Task: estimate the hybrid DFT (HSE06) result for monoclinic Ta2SiGe in P2/m, No. 10.
Answer: bulk modulus 185 GPa

Task: estimate the DFT (r2SCAN) result for cubic PdLaSb in F-43m, No. 216.
Answer: bulk modulus 83 GPa

Task: estimate the PET-MAD-S 1.6 (machine-learned potential) result for TaNb3Ti2C3 in P3m1.
Answer: bulk modulus 189 GPa

Q: What does hybrid DFT (HSE06) give for monoclinic W2TaS4 in C2/m, No. 12?
A: The bulk modulus is 153 GPa.

Q: What does MACE-MPA-0 (machine-learned potential) give for InGaAl2Sb3As in Cm?
A: The bulk modulus is 49 GPa.

Task: estimate the MACE-MPA-0 (machine-learned potential) result for TaNiCuAl in F-43m.
Answer: bulk modulus 199 GPa

Task: estimate the hybrid DFT (HSE06) result for rhombohedral Bi2YLa in R-3m, No. 166.
Answer: bulk modulus 55 GPa

Task: estimate the DFT (r2SCAN) result for trigonal Ca2BaP2 in P-3m1, No. 164.
Answer: bulk modulus 42 GPa

Task: estimate the MACE-MPA-0 (machine-learned potential) result for tetragonal ZnHg2CdTe4 in I-4, No. 82.
Answer: bulk modulus 36 GPa

Q: What does DFT-PBEsol give for monoclinic Cd2Zn3S2Te3 in Cm, No. 8?
A: The bulk modulus is 54 GPa.

Task: estimate the DFT-PBEsol result for trigonal NbTa2Si3C6 in P3m1, No. 156.
Answer: bulk modulus 210 GPa

Q: What does DFT-PBEsol give for monoclinic Hg2SnRb2Te4 in C2/m, No. 12?
A: The bulk modulus is 21 GPa.